## S1 Sn4 Te3 (space group #12)
mBEEF results
remark: doubtful: it includes the strain energy of another functional's geometry
ΔEf: -0.22 eV/atom

## Ga3 Mg1 Pt1 (space group #107)
r²SCAN+SOC results
mean atomic volume: 17.6 Å3/atom